DFT results

Formula; Case; Method; Bond angle Si-F-Si [degrees]
diamond cubic Si; germanium–fluorine complex (Ge_Si–F_i), charge +1, C1 but nearly Cs symmetry, atom: the defect's F, with 2 Si as neighbours; r²SCAN; 173